Calculated properties

Within MACE-MPA-0 (machine-learned potential), a barium-for-potassium substitution in monoclinic Ga1 H1 K1 [#12] (1 in every 24 substituted) is found to have a ΔE_sub of -0.54 eV.